Computed values

a-TiO2-MgO (molar ratio 62:38)
functional: r2SCAN+rVV10
remark: a learned potential made the glass
high-frequency relative permittivity (ε∞): 4.61
zero-frequency dielectric constant: 23.3

a-HfO2-Nb2O5-Y2O3-SiO2 (molar ratio 50.7:20.4:20.4:8.5)
functional: r2SCAN+rVV10
remark: a learned potential made the glass
high-frequency relative permittivity (ε∞): 4.34
zero-frequency dielectric constant: 20.8

a-In2O3-HfO2-SnO2 (molar ratio 44.9:43.5:11.6)
functional: r2SCAN+rVV10
remark: a learned potential made the glass
high-frequency relative permittivity (ε∞): 4.34
zero-frequency dielectric constant: 16.2

a-(Na2O)0.092(K2O)0.109(BaO)0.123(Al2O3)0.081(SiO2)0.024(P2O5)0.572
functional: r2SCAN+rVV10
remark: a learned potential made the glass
high-frequency relative permittivity (ε∞): 2.31
zero-frequency dielectric constant: 6.16

amorphous Zn67Ge25In8 oxide
functional: r2SCAN+rVV10
remark: a learned potential made the glass
high-frequency relative permittivity (ε∞): 3.74
zero-frequency dielectric constant: 12.1

amorphous Sn56Zn44 oxide
functional: r2SCAN+rVV10
remark: a learned potential made the glass
high-frequency relative permittivity (ε∞): 4.31
zero-frequency dielectric constant: 15.7

a-B46H27N27 (ρ = 2.363 g/cm³)
functional: r2SCAN+rVV10
remark: a learned potential made the glass; the glass is under strong stress
high-frequency relative permittivity (ε∞): 5.97
zero-frequency dielectric constant: 9.75

a-In2O3-Ga2O3-ZnO (17 mol% Ga2O3 and 11.3 mol% ZnO, balance In2O3)
functional: r2SCAN+rVV10
remark: a learned potential made the glass
high-frequency relative permittivity (ε∞): 4.35
zero-frequency dielectric constant: 16.4

amorphous Si75La25 oxide
functional: r2SCAN+rVV10
remark: a learned potential made the glass
high-frequency relative permittivity (ε∞): 2.69
zero-frequency dielectric constant: 8.20

a-SiO2-P2O5-Al2O3 (molar ratio 81.7:12.4:5.9)
functional: r2SCAN+rVV10
remark: a learned potential made the glass
high-frequency relative permittivity (ε∞): 2.20
zero-frequency dielectric constant: 4.24

a-Ta2O5-ZrO2 (molar ratio 40.8:59.2)
functional: r2SCAN+rVV10
remark: a learned potential made the glass
high-frequency relative permittivity (ε∞): 4.54
zero-frequency dielectric constant: 22.3

a-Te53As35Sb12
functional: r2SCAN+rVV10
remark: a learned potential made the glass
high-frequency relative permittivity (ε∞): 17.0
zero-frequency dielectric constant: 32.9

a-HfO2-Ta2O5-Y2O3-SiO2 (molar ratio 74.6:11.2:7.1:7.1)
functional: r2SCAN+rVV10
remark: a learned potential made the glass
high-frequency relative permittivity (ε∞): 4.23
zero-frequency dielectric constant: 18.7

a-SiO2-B2O3-GeO2 (molar ratio 72.9:10.5:16.6)
functional: r2SCAN+rVV10
remark: a learned potential made the glass; the cells have voids
high-frequency relative permittivity (ε∞): 2.15
zero-frequency dielectric constant: 3.85

a-Se47S24Ge23Sb6
functional: r2SCAN+rVV10
remark: a learned potential made the glass
high-frequency relative permittivity (ε∞): 5.75
zero-frequency dielectric constant: 8.07

amorphous Al48La23B16Si13 oxynitride with 31% N
functional: r2SCAN+rVV10
remark: a learned potential made the glass
high-frequency relative permittivity (ε∞): 3.56
zero-frequency dielectric constant: 12.3

a-Al0.65Si0.19B0.16O0.83N0.51
functional: r2SCAN+rVV10
remark: a learned potential made the glass
high-frequency relative permittivity (ε∞): 3.24
zero-frequency dielectric constant: 8.22

a-Si0.87Al0.13O1.36N0.38
functional: r2SCAN+rVV10
remark: a learned potential made the glass
high-frequency relative permittivity (ε∞): 2.59
zero-frequency dielectric constant: 5.33

a-ZnO-SnO2-Ga2O3 (molar ratio 47.4:37:15.6)
functional: r2SCAN+rVV10
remark: a learned potential made the glass
high-frequency relative permittivity (ε∞): 4.01
zero-frequency dielectric constant: 13.5

a-Al0.43B0.31Si0.18Ba0.08O0.87N0.45
functional: r2SCAN+rVV10
remark: a learned potential made the glass
high-frequency relative permittivity (ε∞): 3.07
zero-frequency dielectric constant: 8.40

a-SiO2-Li2O-B2O3 (molar ratio 75.8:15.5:8.7)
functional: r2SCAN+rVV10
remark: a learned potential made the glass
high-frequency relative permittivity (ε∞): 2.28
zero-frequency dielectric constant: 5.08

a-ZnO-GeO2-Ga2O3 (molar ratio 68.4:26.3:5.3)
functional: r2SCAN+rVV10
remark: a learned potential made the glass
high-frequency relative permittivity (ε∞): 3.68
zero-frequency dielectric constant: 11.3

a-Si0.78Zr0.22O1.24N0.51
functional: r2SCAN+rVV10
remark: a learned potential made the glass
high-frequency relative permittivity (ε∞): 3.28
zero-frequency dielectric constant: 8.55

a-HfO2-Sc2O3 (molar ratio 90.1:9.9)
functional: r2SCAN+rVV10
remark: a learned potential made the glass
high-frequency relative permittivity (ε∞): 4.29
zero-frequency dielectric constant: 20.4